Calculated properties

| Compound | Symmetry | System | Method | Result |
|---|---|---|---|---|
| Se₂Te₄V₃ | P3m1, No. 156 | FM ordering | r2SCAN+D3(BJ) | magnetization M 0.3 μ_B/atom |
| C5H12Cl2N4OZn | P-1 | at 3 GPa | r2SCAN+D3(BJ) | distance from Zn to its farthest first-shell neighbor 2.258 Å; volume change -13.58 % |
| Ge₃PtSSe₃ | Cm, No. 8 | - | PET-OMat-S (machine-learned potential) | Voigt–Reuss–Hill shear modulus 11.91 GPa; Young's modulus (Voigt–Reuss–Hill average) 27.78 GPa; Poisson's ratio (Hill) 0.166; longitudinal sound velocity v_l (polycrystalline) 2.281 km/s; S-wave velocity of the polycrystalline material 1.444 km/s; elastic-constant Debye temperature T_D 162.2 K |
| Mg₂Se₅SnZn₂ | I4mm, No. 107 | - | DFT (PBEsol) | E_f -0.7 eV per atom |
| CeInLi₂ | P4/mmm, No. 123 | P4/mmm ordering, 67% unlike pairs | AM05+SOC | electronic density of states near the Fermi level (within about 0.4 eV) 2.082 states/eV per atom; max. atomic spin moment m_s 0.873 Bohr magnetons; largest single-atom μ_orb (magnitude) 0.724 Bohr magnetons |
| 1T-vanadium ditelluride | P3̄m1, No. 164 | -1.5% equibiaxial strain in (0001) | rev-vdW-DF2 | lattice strain Δd/d_0 of the (0001) planes 3.134 % |
| GdO₄W | Cmmm, No. 65 | - | DFT (PBEsol) | E_f -2.6 eV per atom |
| Hg₄Se₂Te₃Zn | I4̄m2, No. 119 | - | SevenNet-l3i5 (machine-learned potential) | c44 17.47 GPa; Poisson's ratio (Hill) 0.354; longitudinal sound velocity v_l (polycrystalline) 2.812 km/s; S-wave velocity of the polycrystalline material 1.337 km/s; elastic-constant Debye temperature T_D 139.7 K |
| SrZrSbPO8 | Cm | - | AM05 | CBM effective mass 0.90 m0 |
| Lu₂O₇TaY | Cmcm, No. 63 | +0.75% equibiaxial strain in (001) | DFT (r2SCAN) | average volume per atom 13 Å³ per atom |
| C₄H₁₂I₄N₂ | P1̄, No. 2 | - | r2SCAN+rVV10 | theoretical energy gap 1.9 eV |
| FeMnNbSc | P4₂/mmc, No. 131 | +4.5% equibiaxial strain in (001) | MS-PBEl | electronic density of states near the Fermi level (within about 0.2 eV) 0.581 states/eV per atom; spin polarisation near the Fermi level -61.62 %; max. atomic spin moment m_s 1.247 Bohr magnetons; strain energy E_s 42.25 meV per atom; mean in-plane normal stress in the tension-positive convention 10.15 GPa |